Computed values

formula	symmetry	case	functional	result
SiBAsO6	P212121	-	r²SCAN+rVV10, without spin-orbit coupling, over all directions	average electron effective mass 0.73 m0
Pt$_2$W	Immm	-	r2SCAN meta-GGA	volume 15 Å³ per atom
(100)-oriented AgBaNaSiO$_4$ surface	I$\bar{4}$	slab: large	the study of adsorption in HSE06+D4 (starting from r²SCAN's structures)	energy of adsorption of CO from the D4-corrected HSE06 hybrid functional -0.82 eV
Re$_3$Mo$_4$W$_4$Si$_{22}$	C2/m	compare: mixture	GGA-PBEsol	PBEsol equilibrium volume 13.21 Å³ per atom; PBEsol formation enthalpy ΔH$_f$ at 0 K -0.485 eV/atom
GeOF$_2$	Pnma	-	r²SCAN+rVV10	volume 11 Å³ per atom
Ba2PdS2F2	Cmcm	-	r²SCAN+rVV10	shear modulus 20 GPa; elastic modulus (E) 52 GPa
GaMg$_4$LiF$_{12}$	I4$_1$md	-	HSE06 hybrid DFT	calculated band gap 8.5 eV
Pd$_2$Ag$_2$O$_7$	Pmmm	-	r2SCAN meta-GGA	largest local moment 0.22 μB; magnetisation μ$_{0M}$ 0.05 T; absolute value of the spin polarization at E$_F$ 78 %; energy gain of the FM state over the most stable alternative spin configuration 6 meV per magnetic atom